Computed values

- Mg<sub>4</sub>SiS<sub>6</sub> (Cc, no. 9): DFT (r2SCAN) V/N 21.5 Å3/atom
- Ga<sub>2</sub>Rh<sub>5</sub>As (Pbam, no. 55): DFT (r2SCAN) V/N 13.9 Å3/atom
- Sn<sub>3</sub>GeO<sub>5</sub> (P2<sub>1</sub>, no. 4), N<sub>i</sub> center: the study of a defect (r2SCAN, against HSE06's band edges) defect formation enthalpy at mid-gap E<sub>F</sub> under the growth conditions most favourable to the defect 2.43 eV, interstitial E<sub>f</sub> at E<sub>F</sub> = E<sub>g</sub>/2 (elemental chemical potential) 1.40 eV
- NbOBr<sub>2</sub>Cl (C2, no. 5): r2SCAN+rVV10 net magnetization 0.00 μB per atom